Simulation summary

Calculations on Sr₄AsPBr₂ (space group P2/m) with r2SCAN+rVV10 yield a mean phonon frequency ⟨ω⟩ for Sr atoms of 113 cm-1, a mean phonon frequency ⟨ω⟩ for As atoms of 141 cm-1, a mean phonon frequency ⟨ω⟩ for P atoms of 221 cm-1 and a mean phonon frequency ⟨ω⟩ for Br atoms of 78 cm-1.